gas-phase conversion of Al(C2H5)I2 to AlI3 via protonolysis by HI with release of C2H6 | PW6B95-D3(BJ)//ωB97X-D3(BJ) | enthalpy change from reactants to products at 298 K: -141.7 kJ mol⁻¹
silyl-transfer reaction RhCl(PF3)2 + SiH2Cl2 → Rh(SiHCl2)(PF3)2 + HCl in the gas phase | PW6B95-D3(BJ)//ωB97X-D3(BJ) (remark: not checked against measurements; an atom bridges the metal and another atom in the product) | enthalpy change from reactants to products at 298 K: -0.7 kJ mol⁻¹
gas-phase ligand exchange between GeH4 and SiH2I2 to form GeH3I and SiH3I | PBE0-D3(BJ)//ωB97X-D3(BJ) (remark: not checked against measurements) | enthalpy change from reactants to products at 298 K: 2.3 kJ mol⁻¹
gas-phase conversion of BI2CH3 to BI3 via protonolysis by HI with release of CH4 | PW6B95-D3(BJ)//ωB97X-D3(BJ) | enthalpy change from reactants to products at 298 K: -44.3 kJ mol⁻¹
the gas-phase protolysis Si(CH3)4 + PH3 → CH3Si(CH3)2PH2 + CH4 | PBE0-D3(BJ)//ωB97X-D3(BJ) | enthalpy change from reactants to products at 298 K: -28.3 kJ mol⁻¹
gas-phase reaction cyclo[CH2CH2CHCHCHCHCHCH] → cyclo[CCHCH2CHCHCHCHCH] + H2 | optB88-vdW//PBE0-D3(BJ) (remark: not checked against measurements; a species has a lower, rearranged form) | molar enthalpy of reaction at 298 K: 92.4 kJ mol⁻¹
gas-phase conversion of MoF5 to Mo(HCOO)F4 via protonolysis by HCOOH with release of HF | ωB97M-V//ωB97X-D3(BJ) (remark: this method missed its lab check on transition metals' reaction enthalpies) | enthalpy change from reactants to products at 298 K: -20.8 kJ mol⁻¹ | reaction free energy ΔG at 100 °C and 1 bar: -3.4 kJ mol⁻¹ | reaction free energy ΔG at 200 °C and 1 bar: 0.5 kJ mol⁻¹ | reaction free energy ΔG at 300 °C and 1 bar: 4.2 kJ mol⁻¹ | reaction free energy ΔG at 400 °C and 1 bar: 7.7 kJ mol⁻¹
gas-phase ligand exchange Pt(acac)2 + AlI3 → Pt(acac)I + Al(acac)I2, acac: acetylacetonate | r2SCAN-D4//ωB97X-D3(BJ) (remark: not checked against measurements) | enthalpy change from reactants to products at 298 K: -41.5 kJ mol⁻¹